Calculated properties

crystal	symmetry	case	method	remark	result	experimental value
zinc-blende ZnS	F-43m, no. 216	+3% isotropic strain within the (001) plane	HSE06@PBE	-	computed band gap 2.91 eV	unstrained ZnS (zinc blende, F-43m): band gap = 3.68 eV (direct, bulk)
Ta3VN4O4	Cm, no. 8	-	HSE03	-	computed smallest direct gap 2.328 eV	-
TiMoN2	P-6, no. 174	-	DFT (LDA)	doubtful	density of states within about 0.4 eV of the Fermi level 0.241 states/eV per atom	-
ordered Ga0.75Al0.25P	P3m1, no. 156	uniaxially strained by -2% along [0001]	DFT-PBEsol	without LO-TO splitting	highest zone-center phonon 455 cm-1	-